Calculated properties

At the r2SCAN level, HfTaTc2 [Fm-3m] shows a cell volume per atom of 16.5 Å3/atom.